{"formula": "La1 Sn1 Zr2", "sg": "#63", "case": "(001) facet, thickness t = 8.8 Å", "xc": "HISS", "remark": "doubtful: it includes the strain energy of another functional's geometry", "surface energy [J/m²]": 1.52}
{"formula": "Ag1 Ca2 Mg3", "sg": "#194", "case": "(10-10) facet, thickness t = 5.3 Å", "xc": "PBEsol", "surface energy [J/m²]": 0.71}
{"formula": "Pb2 S3 Sn1", "sg": "#44", "case": "(100) facet, thickness t = 8.3 Å", "xc": "LDA", "remark": "doubtful: it includes the strain energy of another functional's geometry", "surface energy [J/m²]": 0.52}
{"formula": "Nb1 Rh3 Ti2", "sg": "#123", "case": "(110) facet, thickness t = 4.1 Å", "xc": "PET-MAD-S 1.6 (machine-learned potential)", "surface energy [J/m²]": 2.12}